First-principles data

With B3LYP-D4/C-PCM with no outer waters, we obtain for [ZrCl(OH)(H2O)6]²⁺ in aqueous solution (CN 8 dodecahedron, mult. = 1) a bond length from Zr to Cl of 2.511 Å, a bond length from Zr to hydroxide of 1.970 Å, a shortest bond length from Zr to water of 2.275 Å and a longest bond length from Zr to water of 2.378 Å.